Computed values

PBEsol run on La3Al3TlSn2 in Cm finished: density of states within about 0.4 eV of the Fermi level = 0.409 states/eV per atom, energy of mixing from La3Tl4Sn2 and La3Al4Sn2 in the C2/m structure = 22.35 meV/atom
r2SCAN run on Mg2TaPt3 in P4/mmm finished: density of states within about 0.2 eV of the Fermi level = 0.398 states/eV per atom
PBEsol run on SrMg2Rh2 in I4/mmm finished: density of states within about 0.4 eV of the Fermi level = 0.525 states/eV per atom, shear modulus (Hill average) = 28.18 GPa, Young's modulus (Hill average) = 74.60 GPa, elastic constant C11 = 107.8 GPa, elastic constant C12 = 32.91 GPa, elastic constant C13 = 62.20 GPa
BLYP run on Cs3Rb2CuBiSb in R3m finished: volume = 47.7 Å³/atom